Simulation summary

r²SCAN+D3(BJ) predicts that Sr2ZnCdO2Se2 (Cm) has an electron effective mass of 0.24 m_e.